Simulation summary

DFT (PBE) gives rhombohedral TiMo2Si2C5 (space group R3m, No. 160) (+3% [1-100] uniaxial strain) a lattice constant a of 3.243 Å, a lattice constant c of 40.58 Å, a density of 4.894 g/cm³, a mean distance to the nearest neighbour of 1.950 Å, a shortest distance from Ti to its first shell of neighbours of 1.987 Å and a longest distance from Ti to its first shell of neighbours of 2.119 Å.
DFT (LDA) gives orthorhombic Si2GeO6 (space group C222, No. 21) (+1% equibiaxial strain in (001)) a lattice constant a of 5.162 Å, a lattice constant b of 9.074 Å, a lattice constant c of 5.575 Å, a density of 2.859 g/cm³, a mean distance to the nearest neighbour of 1.624 Å and a shortest distance from Si to its first shell of neighbours of 1.609 Å.
PBE+U predicts that trigonal Ba2VOsO6 (barium vanadium osmium oxide) (space group P-3m1, No. 164) has a lattice constant a of 5.778 Å and a lattice constant c of 14.23 Å.
DFT (LDA) predicts that hexagonal Au-Sn compound Au3Sn (space group P-6m2, No. 187) (at 5 GPa) has a lattice constant a of 2.969 Å, a lattice constant c of 9.374 Å, a density of 16.47 g/cm³, a mean distance to the nearest neighbour of 2.872 Å, a shortest distance from Sn to its first shell of neighbours of 2.967 Å and a longest distance from Sn to its first shell of neighbours of 2.969 Å.